Simulation summary

Q: What does r2SCAN give for the neutral iron vacancy in elpasolite-type F6FeK2Li (supercell size: 40 atoms)?
A: The net spin moment of the cell is 12 μB and the largest spin moment on one atom is 3.362 μB.

Q: What does HSE06 give for a neutral N interstitial in Ti3Rh2NiGaAl2 (space group Amm2) (27-atom cell, from the pure elements) (remark: doubtful: it includes the strain energy of another functional's geometry)?
A: The formation energy is -0.03 eV.

Task: estimate the r2SCAN result for tetragonal Ba2Pd4InSn3 intermetallic (space group P-4m2).
Answer: density of states within about 0.4 eV of the Fermi level 0.568 states/eV per atom

Task: estimate the vdW-DF-C09 result for As substituting for Se (site 3 of 10) in a sheet of Hf2Sn2PtSe10 (5% As).
Answer: largest spin moment on one atom 0.211 μB

Task: estimate the EV93 result for tetragonal PtNi8 intermetallic (space group I4/mmm).
Answer: density of states within about 0.2 eV of the Fermi level 1.555 states/eV per atom, spin polarisation near the Fermi level -78.33 % and largest spin moment on one atom 0.702 μB

Q: What does GW (G₀W₀@r²SCAN) give for spinel ZnGa2O4 (space group Fd-3m)?
A: The calculated widest gap near the Fermi level is 4.650 eV and the calculated gap between filled and empty levels is 4.650 eV.

Q: What does optPBE-vdW give for Pb substituting for Sn (next to 2 Ge and 2 Si) in SnGe4Si (space group P1) (1 in 4)?
A: The density of states within about 0.4 eV of the Fermi level is 0.061 states/eV per atom.

Q: What does PBEsol give for barium incorporated on the lanthanum sublattice in orthorhombic La2Ni2Au intermetallic (space group Cmmm) (doped with 25% barium)?
A: The density of states within about 0.4 eV of the Fermi level is 0.738 states/eV per atom.

Q: What does r2SCAN give for the (11-20) surface plane of rhombohedral Al4As3GaP2 (space group R3m) (4.0 Å thin film)?
A: The ionization energy is 5.98 eV.

Q: What does PBEsol give for Cu2AsSe2S (space group Cmc21)?
A: The bulk modulus is 57 GPa.

Task: estimate the BEEF-vdW result for orthorhombic Hf2Al5Ga intermetallic (space group C222).
Answer: volume 17.2 Å³ per atom

Task: estimate the r²SCAN+rVV10 result for a neutral interstitial carbon atom in tetragonal calcium copper zinc germanide (Ca2Cu4ZnGe3) (space group P-4m2) (supercell size: 30 atoms, reference: pure elements).
Answer: formation energy 3.05 eV